First-principles data

| crystal | case | method | effective coordination number of niobium | average bond length of Nb [angstrom] | effective coordination number of hafnium | average bond length of Hf [angstrom] | effective coordination number of barium | average bond length of Ba [angstrom] |
|---|---|---|---|---|---|---|---|---|
| antipolar orthorhombic (Pbca) HfO2 with Ba on 6.25% of the cation sites and Nb on 12.5% of the cation sites | stress-free, one quasi-random Hf26Nb4Ba2O64 cell | r2SCAN+rVV10 | 6.2 | 2.034 | 6.7 | 2.137 | 6.9 | 2.507 |